First-principles data

According to HSE06 on r2SCAN+rVV10 geometries, a free-standing (001) slab of nonpolar orthorhombic (Pbcn) Hf0.5Zr0.5O2 with 6 cation layers (indexed on a 5.0 × 5.7 × 5.2 Å cell, Hf and Zr in alternate planes, with 2 H2O taken up on each face per 28 Å² cell) (remark: not checked against measurements; sensitive to the arrangement of H; the k-mesh can miss a band edge) has an ionization energy averaged over both surfaces of 7.79 eV, a χ (mean of both faces) of 1.67 eV and a computed band gap (counting any surface states) of 6.11 eV.
According to r2SCAN+rVV10 with HSE06 band edges, a titanium dopant on a germanium site in orthorhombic GeSe (in the growth that favours it most, with chemical potentials relative to the elements of -3.03 eV for Ti and 0 eV for Ge) (remark: not checked against measurements) has a formation energy at the VBM for charge state +2 of 1.28 eV, a formation energy at the VBM for charge state +1 of 1.46 eV, a formation energy at the VBM for charge state 0 of 2.09 eV, a formation energy at the VBM for charge state -1 of 3.26 eV, a formation energy at the VBM for charge state -2 of 4.50 eV and a defect formation energy E^f for a mid-gap Fermi level of 2.09 eV.
According to rev-vdW-DF2, CH2CCHCCH(ads) on RhAl(110) with Al/Rh termination has an adsorption-induced change in zero-point energy of 0.07 eV, a q_ads (Bader) of -1.55 e, a work-function difference between the surface with and without the adsorbate, one adsorbate per 1.01 nm² of -0.53 eV and a highest harmonic wavenumber of the adsorbate of 3065 1/cm.
At the r2SCAN+rVV10 level, Cd single atom on pristine 2D hexagonal bilayer SiO2, free-standing (remark: not checked against measurements) shows a through-plane migration barrier across the sheet from the landing site of 1.45 eV.
At the CCSD(T)//ωB97X-D3(BJ) level, H⁻ production by DEA to gas-phase CoH(CO) with Co(CO) as the neutral fragment (remark: not checked against measurements) shows a thermochemical onset at 0 K of 2.24 eV.
At the r2SCAN+rVV10 level, O adsorbed on clean Cu(110), coverage 16.7 nm⁻² (0.72 nm² cell) (remark: a rebuilt layer, which a real surface needn't reach; r2SCAN+rVV10's magnetism here may be an artefact; this method missed its lab check on level shifts) shows a work function of 5.34 eV and a ΔΦ relative to the unmodified surface of 0.80 eV.
At the r2SCAN meta-GGA level, a carbon dopant on an aluminum site in α-Al2O3 (charge 0, C3 symmetry, local vibrational mode: the only one, 2-fold degenerate) (remark: its lab check passed, but had no case like this) shows a ¹²C→¹³C isotope shift of the harmonic frequency for the defect's C atom of -29.0 1/cm.
At the ωB97M-V//ωB97X-D3(BJ) level, the gas-phase dissociation RuF2(CO)4⁺ → RuF(CO)4⁺ + F (remark: not checked against measurements) shows a reaction energy for dissociation at 0 K of 2.28 eV.
At the scalar-relativistic r2SCAN level, an isolated system of one neutral selenium atom and one neutral iridium atom (lowest electronic state found) shows an energy spacing of the two most stable electronic configurations identified at an interatomic distance of 0.4 Å of 0.67 eV, an energy spacing of the two most stable electronic configurations identified at an interatomic distance of 1 Å of 0.82 eV, an energy spacing of the two most stable electronic configurations identified at an interatomic distance of 1.1 Å of 0.29 eV, an energy spacing of the two most stable electronic configurations identified at an interatomic distance of 1.2 Å of 0.84 eV, an energy spacing of the two most stable electronic configurations identified at an interatomic distance of 1.6 Å of 0.95 eV and an energy spacing of the two most stable electronic configurations identified at an interatomic distance of 1.8 Å of 0.16 eV.
At the binary-encounter-Bethe (BEB) theory on Hartree-Fock orbitals with an ωB97M-V threshold level, gaseous CuH(dmap) (name: (1-dimethylamino-2-propoxo)hydridocopper) (remark: not checked against measurements; Hartree-Fock's electronic state may differ from DFT's) shows a maximum total electron-impact ionization cross section of 18.4 Å² and an electron energy at the ionization cross section maximum of 86 eV.
At the r2SCAN with semicore states level, an O atom (bonded to 3 In and 1 Ga at 1.87 to 2.53 Å) in melt-quenched amorphous InGaZnO4 (quench rate 270 K/ps) (defect-free, quenched sample 2) (remark: such values missed their lab check; a learned potential made the glass) shows an electric quadrupole coupling constant C_Q of the O-17 nucleus of 3.08 MHz.
At the RPBE ΔSCF on r2SCAN+rVV10 geometries level, a Si atom (bonded to N and 3 C) of intact adsorbed SiMe3(NMe2) on pristine (001) facet of C54-type TiSi2 (coverage 0.64 per nm²) (remark: not checked against measurements; the thin slab distorts; the surface is metastable, as it has a lower form; a bond of the surface opens; the hole is probably overscreened in this small cell) shows a core-level Si 2p3/2 binding-energy shift (relative to Si bonded to N and 3 C in gaseous SiMe3(NMe2), after adding the adsorbate-free surface's work function) of -0.46 eV.
According to ωB97M(2)//PBE0-D3(BJ), the gas-phase reaction Ga(vinyl)3 → GaH(vinyl)2 + C2H2 (remark: not checked against measurements) has a HTS − H_reactants at 298 K, single step of 223.5 kJ mol⁻¹.
At the a collision-limit estimate on r2SCAN-D4//PBE0-D3(BJ) level, the gas-phase reaction Mo(NtBu)2Cl2 → Mo(NtBu)2Cl + Cl (remark: not checked against measurements) shows a log10(k∞,max/s⁻¹) at 200 °C of -28.7, a log10(k∞,max/s⁻¹) at 300 °C of -20.6 and a log10(k∞,max/s⁻¹) at 400 °C of -14.9.
At the rev-vdW-DF2 level, a single In adatom on a free monolayer of MoS2, with one top S in 16 missing (unreacted with the surface) (remark: the same calculation in r2SCAN+rVV10 missed its lab check) shows an adsorption energy relative to the isolated gas-phase atom (positive = exothermic) of 2.46 eV.
At the PBEsol + transition-state theory with r2SCAN vibrations level, an adsorbed Pd atom on Si-terminated PdSi(011) (MnP type) (ideal cut, lowest-energy termination) (remark: the same calculation in r2SCAN missed its lab check on pure metals' adatoms; this ideal face wouldn't be stable in equilibrium) shows a log10 of the single-defect diffusivity transverse to [100] in cm² s⁻¹ at 300 °C of -8.6, a log10 [δ_sD_s (cm³/s)] across [100], 100 °C, stoichiometric compound of -36.4, a log10 [δ_sD_s (cm³/s)] across [100], 300 °C, stoichiometric compound of -26.9 and a log10 [δ_sD_s (cm³/s)] across [100], 400 °C, stoichiometric compound of -24.2.
According to optB88-vdW//rev-vdW-DF2, the reaction MoO2(acac)2* → MoO(acac)2* + O* on Mo(110) precovered with 3.4 C2H5 per nm² (1.75 nm² cell, acac: acetylacetonate) (remark: the same calculation in rev-vdW-DF2 missed its lab check on clean surfaces' barriers; it binds differently on the clean surface) has a ΔΔE_TS (covered − clean, each vs. gas phase) of 1.23 eV.
According to r2SCAN meta-GGA, a Ga atom (neighbours O at 1.80, 1.84, 1.84 and 1.85 Å; nearest metal Zn at 2.79 Å; 3.42 Å from the defect) at an O vacancy holding one H (charge 0; as H on metal; the missing O was bonded to 1 Ga and 3 Zn; nearest metals Zn at 1.7 Å, Zn at 2.0 Å, Ga at 2.2 Å, Zn at 2.7 Å and Ga at 3.3 Å) in amorphous ternary oxide containing gallium and zinc in a mole ratio of 1 to 1 (remark: a learned potential made the glass; this form is never the stable one in HSE06) has a local s spin magnetization inside the PAW sphere of -0.002 electrons, a p contribution to the atom's net spin in its projector augmented-wave (PAW) sphere of -0.003 electrons and a d-orbital spin population in the atom's PAW sphere of 0.000 electrons.
At the r2SCAN meta-GGA level, an O atom (bonded to 2 In and 1 Ga; 3.09 Å from the defect) at an O vacancy holding one H (charge -1; as H on metal; the missing O was bonded to 2 In and 1 Ga; nearest metals In at 1.9 Å, In at 2.1 Å, Ga at 2.9 Å, In at 3.1 Å and Ga at 3.2 Å) in amorphous In-Ga-Zn-O (In:Ga:Zn = 4:2:3) (remark: such values missed their lab check; a learned potential made the glass; it may ionize in a larger cell; metals trap two of the electrons, and in HSE06 such forms are almost never as stable as charge +1; includes a lasting rearrangement of the glass) shows an electric quadrupole coupling constant C_Q of the O-17 nucleus of 5.23 MHz and a quadrupole asymmetry parameter η of 0.14.
At the ωB97M-V//ωB97X-D3(BJ) level, the gas-phase dissociative ionization e⁻ + GaMe2(NMe2) → GaMe2⁺ + NMe2 + 2 e⁻ (remark: not checked against measurements) shows a thermochemical onset at 0 K of 9.28 eV.
At the rev-vdW-DF2 level, the surface reaction cyclo[CH(SiCl2)CHCHCHCH]* → cyclo[CH(SiCl)CHCHCHCH]* + Cl* on a CsCl-type RuSi(110) surface terminated by both Ru and Si (remark: this method missed its lab check) shows an activation energy (Ea) relative to the adsorbed reactant state of 0.62 eV.
According to transition-state theory on ωB97M-V//r2SCAN+rVV10, SiH4 adsorbed on SiOCH, modeled as methylated amorphous SiO2 with 2.8 Si-CH3 and 1.4 OH per nm² (1.45 nm² cell, gas at 10 Pa) (remark: not checked against measurements; one patch of a glass that a learned potential made; the slab may have a lower form) has a log10 of the equilibrium fractional coverage by the intact molecule at 250 °C, ignoring reactions of -7.2.
At the scalar-relativistic MP2 level, an isolated pair of neutral Si and La atoms (lowest electronic state found, head-on collision, by centre-of-mass energy) (remark: not checked against measurements; less sure, as one determinant describes the pair poorly) shows a r_min(E = 1 eV) of 1.907 Å, a r_min(E = 3 eV) of 1.819 Å, a r_min(E = 10 eV) of 1.643 Å and a r_min(E = 30 eV) of 1.413 Å.
At the RPBE on rescaled r2SCAN geometries level, O_{i} diffusion in Al1 Sc1 (Pm-3m, #221) (remark: not checked against measurements) shows an activation barrier for 3D migration neglecting zero-point vibrational energy of 1.86 eV and an Em for 3D diffusion (incl. r2SCAN ZPE) of 1.85 eV.
At the PBE0-D3(BJ)/SMD//B3LYP-D4 level, the aqueous reaction SiF3-CH3 + H2O (Si–C cleavage, low-k organosilicate cluster model) (1 further explicit water, in pure water, associative path) (remark: this method missed its lab check; a lower path may exist) shows a free energy of activation ΔG_act (25 °C, max. rise from reactants or any prior minimum) of 179.6 kJ mol⁻¹ and a decadic logarithm of the Eyring–Polanyi rate per bond in s⁻¹ at 25 °C in neat water of -18.7.
At the ωB97M(2)//PBE0-D3(BJ) level, the gas-phase reaction Mo(NtBu)2(StBu)2 + NH3 → Mo(NtBu)2(NH2)(StBu) + tBuSH (remark: not checked against measurements) shows a ΔH_rxn at 298 K of 58.9 kJ mol⁻¹.
At the DD-r2SCAN level, Cu on Hf's site in monoclinic HfO2 (P21/c) (net spin 2 μB at charge -1 and 1 μB at charge -2, in a metastable form at charge -1) (remark: the host also self-traps holes; such barriers missed their lab check, and real ones can be far lower) shows a Marcus hole-capture barrier, q = -2 of 0.03 eV.
According to rev-vdW-DF2, Ti in place of one Si atom 0.5 Å below the Si-terminated tetragonal WSi2(112) surface (Ti relaxes off the site) (remark: this method missed its lab check on pure metals) has a reaction energy ΔE for host + Ti(s) → Ti-substituted host + Si(s) of 0.06 eV and a segregation energy relative to the equivalent site 4.4 Å below the surface (negative if this site is favored) of -0.49 eV.
At the DFT-LDA level, polar Pca2₁ HfO2 containing Cr on 12.5% of cation sites together with compensating O-site vacancies on 3.12% of O sites (stress-free, one quasi-random Hf28Cr4O62 cell) (remark: not checked against measurements) shows a one third of the trace of the optical dielectric tensor of 5.45.
According to r2SCAN meta-GGA, a germanium monovacancy in zinc-blende SiGe (an ordered alloy, charge 0, atom: Ge with 4 Si at 2.41 to 2.56 Å, 3.6 Å from the defect) (remark: metastable, as the same atoms form a lower defect) has a ground-state q_Bader(Ge) of -0.24 e and a defect-induced change in the Bader charge on germanium of 0.11 e.
According to ωB97M-V without VV10//ωB97X-D3(BJ), gaseous AsOCl (name: chlorooxoarsenic) (remark: not checked against measurements) has a mean static electronic polarisability of 6.86 Å^3.
At the LC-ωPBE-D3(BJ)/SMD//B3LYP-D4 level, the wet-etch step in which aqueous F⁻ breaks the Si-Ge bond of the SiGe cluster model Si(GeH3)2F-GeH3 (3 further explicit waters, etchant at 1 mol/L, associative path) (remark: this method missed its lab check; no saddle was found, so a constrained structure stands in for it; in ωB97M-V/SMD it lies below a neighboring minimum, so is no barrier from that side) shows a Gibbs energy of activation Δ‡G for TS1 measured from the isolated reactants (formation of the Si-F bond, 25 °C) of 34.9 kJ mol⁻¹ and a ΔG(TS3, Si–O formation) vs. separated reactants at 25 °C of 72.9 kJ mol⁻¹.